Simulation summary

Q: What does r²SCAN give for CsIr(PO4)2 [C2/m]?
A: The formation energy is -1.90 eV/atom.